First-principles data

| Compound | Case | Theory | Remark | Result |
|---|---|---|---|---|
| slab model of the orthorhombic Pbcn ZrO2 (101) surface (free-standing, 8 cation layers) | indexed on a 5.0 × 5.6 × 5.2 Å cell, with 3 H2O taken up on each face per 41 Å² cell | r²SCAN on r²SCAN+rVV10 geometries | not checked against measurements; the Pbcn crystal isn't quite a minimum | excess energy over the bulk monoclinic (P21/c) polymorph and free H2O molecules at 0 K 73.9 meV per cation |
| slab model of the orthorhombic Pbcn HfO2 (100) surface (free-standing, 6 cation layers) | indexed on a 4.9 × 5.7 × 5.2 Å cell, with 1 H2O taken up on each face per 30 Å² cell | PBEsol on r²SCAN+rVV10 geometries | not checked against measurements | excess energy over the bulk monoclinic (P21/c) polymorph and free H2O molecules at 0 K 397.2 meV per cation; total energy of the corresponding bulk phase relative to the bulk m-phase (P21/c) 133.1 meV per cation |
| free-standing (110) slab of tetragonal (P42/nmc) Hf0.5Zr0.5O2 with 6 cation layers | indexed on a 3.6 × 3.6 × 5.2 Å cell, Hf and Zr in alternate planes, with 2 H2O taken up on each face per 26 Å² cell | HSE06 on r²SCAN+rVV10 geometries | not checked against measurements; it may have no barrier to the lower form; only metastable | excess energy over the bulk monoclinic (P21/c) polymorph and free H2O molecules at 0 K 89.4 meV per cation |